When orthorhombic K₂CuF₄ (No. 64) is calculated with PBEsol, the strongest hopping in the frontier d bands is 0.071 eV, the spread of the frontier d orbitals' levels is 0.00 eV, the width of the frontier d band is 0.49 eV and the dimensions in which the strong hoppings join the ions is 1.
When monoclinic TlCu(SO₄)(OH) (No. 11) is calculated with PBEsol, the strongest hopping in the frontier d bands is 0.095 eV, the spread of the frontier d orbitals' levels is 0.00 eV, the width of the frontier d band is 0.52 eV and the dimensions in which the strong hoppings join the ions is 1.
When orthorhombic CuCl₂·2H₂O (No. 53) is calculated with PBEsol, the strongest hopping in the frontier d bands is 0.045 eV, the spread of the frontier d orbitals' levels is 0.00 eV, the width of the frontier d band is 0.33 eV and the dimensions in which the strong hoppings join the ions is 1.
When monoclinic TiCl₃ (No. 12) is calculated with r2SCAN, the strongest hopping in the frontier d bands is 0.262 eV, the spread of the frontier d orbitals' levels is 0.11 eV, the width W of the frontier d bands is 0.92 eV and the dimensions in which the strong hoppings join the ions is 2.